LAK on r2SCAN geometries run on melt-quenched amorphous InGaZnO4 (quench rate 3 K/ps), O atom (bonded to 2 In and 1 Zn at 1.93 to 2.14 Å), melt-quench model no. 5, without defects (remark: such values missed their lab check; a learned potential made the glass) finished: C_Q (e²qQ/h) of ¹⁷O = 3.84 MHz
HSE06 ΔSCF on r2SCAN+rVV10 geometries run on amorphous Al2O3 with 7.2 OH groups/nm², surface Al atom (bonded to 5 O, and to O of the adsorbate; 2.0 Å below the adsorbate-free surface's top heavy atom) beside intact adsorbed SiMe3(OH), adsorbed at an areal density of 0.90/nm² (remark: its lab check passed, but had no case like this; one small patch, and a learned potential made the glass; the surface is metastable, as it has a lower form; its calibration, in a metal, may not carry over) finished: Al 2p3/2 core ionization energy (relative to the vacuum level of the surface with no adsorbate, calibrated using one experimental peak) = 79.96 eV
PBE0-D3(BJ) run on gas-phase reaction Li(OiPr) → Li(OH) + propene finished: size of the imaginary frequency along the reaction coordinate at the transition state = 1262 cm-1, breaking C-H bond length in the transition state = 1.601 Å, breaking O-C bond length in the transition state = 1.497 Å, d(O-H) of the forming bond in the transition state = 1.120 Å
RPBE//rev-vdW-DF2 run on reaction 2/3 AlH3(N(CH3)3)(g) + 1/2 [CoCl2]2(g) → Co(s) + 2/3 AlCl3(g) + 2/3 N(CH3)3(g) + H2(g) (remark: this method missed its lab check, putting depositions too far uphill) finished: electronic energy of reaction = -2.47 eV, reaction free energy ΔG(T = 200 °C, p_i = 1 bar for each gas) = -3.04 eV, reaction free energy ΔG(T = 300 °C, p_i = 1 bar for each gas) = -3.15 eV, reaction free energy ΔG(T = 400 °C, p_i = 1 bar for each gas) = -3.26 eV
HSE06 run on Pd2LaSb2 in P4/nmm, tetragonal, r²SCAN geometry finished: Sharvin conductance per unit area through the (001) plane = 0.275 ×10¹⁵ S/m², Sharvin conductance per unit area through the (100) plane = 0.390 ×10¹⁵ S/m², Sharvin conductance per unit area through the (110) plane = 0.375 ×10¹⁵ S/m², Sharvin conductance per unit area through the (101) plane = 0.385 ×10¹⁵ S/m², Sharvin conductance per unit area through the (111) plane = 0.371 ×10¹⁵ S/m²
PBEsol on r2SCAN+rVV10 geometries run on a free-standing (101) film of 5 cation layers cut from tetragonal (P42/nmc) Hf0.5Zr0.5O2, indexed on a 3.6 × 3.6 × 5.2 Å cell, Hf and Zr in alternate planes, with 5 H2O taken up on each face per 45 Å² cell (remark: the same calculation in r2SCAN+rVV10 missed its lab check) finished: specific surface energy (mean of both faces, relative to the crystal and free H2O at 0 K) = -0.61 J m-2, average adsorption energy E_ads per H2O molecule, referenced to the clean slab (negative if favourable) = -1.030 eV
r²SCAN run on a-Ga-Zn-O (cation ratio Ga:Zn = 1:2), Zn atom (with a share of the trapped electrons; neighbours O at 1.98, 2.00 and 2.07 Å; nearest metal Ga at 2.35 Å; 5.37 Å from the defect) at an O vacancy holding one H (charge -1; as H on metal; the missing O was bonded to 2 Ga and 1 Zn; nearest metals Zn at 1.6 Å, Ga at 1.8 Å, Zn at 3.0 Å, Ga at 3.2 Å and Zn at 3.3 Å) (remark: a learned potential made the glass; metals trap two of the electrons, and in HSE06 such forms are almost never as stable as charge +1) finished: defect-induced increase in the s-electron population of the atom's sphere = 0.09
r2SCAN+rVV10 run on clean Cu(111), reaction Hf(OtBu)4 → Hf(OtBu)3* + OtBu* (Hf(OtBu)4 = tetrakis(tert-butoxo)hafnium) at a full inhibitor layer of ethanol (bound by EtOH → C2H5O* + ½ H2; 4.7 per nm²), 1.48 nm² of surface per supercell (remark: not checked against measurements; the inhibitors move aside, over an unknown barrier) finished: transition-state level, with the zero of energy at the separated reactants = 2.30 eV, E_a from the adsorbed state = 3.22 eV, increase in TS energy caused by the inhibitor, relative to the uninhibited surface, each at its best site = 3.33 eV, ΔE, separated reactants → adsorbed products = 1.97 eV
G₀W₀@r2SCAN + r2SCAN relaxation energies run on zinc-blende GaP in F-43m, Ni on Ga's site (remark: less sure for a partly filled d or f shell; a charge may not be stable; not converged with the cell's size; not checked against measurements) finished: charge-state transition level (2-/3-) referenced to the VBM = 2.46 eV
RPBE on r2SCAN+rVV10 geometries run on short-circuited TiN(111)/Hf0.5Zr0.5O2(001)/TiN(111) capacitor with a polar Pca2_1 film and Ti-terminated electrodes, 8 cation planes thick, ordered alloy, rock-salt TiN strained to fit the film, abrupt single-domain model, polarization counted from cubic fluorite, with 1/2 O removed for each outermost cation at its top interface (remark: not checked against measurements; such voltages were far off in lab checks, mostly with the wrong sign) finished: built-in voltage V_bi (top minus bottom electron barrier, D = 0) = 0.15 V
B2GP-PLYP-D3(BJ)//ωB97X-D3(BJ) run on gas-phase dissociative ionization e⁻ + ZnEt(NCO) → ZnEt⁺ + NCO + 2 e⁻ (remark: not checked against measurements) finished: thermodynamic threshold (T = 0 K) = 11.59 eV
r2SCAN+rVV10 run on t-HfO2 (101) slab in vacuum (P42/nmc, 6 cation layers), indexed on a 3.6 × 3.6 × 5.2 Å cell, 1×2 cell, bare, doped with 2 La for Hf and 1 O vacancy per 89 Å² cell, dopants in the outermost cation layer (remark: not checked against measurements; the doped film is only metastable; the k-mesh can miss a band edge) finished: ionization potential (IP) at the face nearest the dopants = 6.55 eV, ionisation energy of the far face = 7.17 eV, electron affinity E_ea of the film face nearer the dopant atoms = 1.70 eV, electron affinity (E_vac − E_C), far face = 2.31 eV, calculated bandgap energy (counting any surface states) = 4.85 eV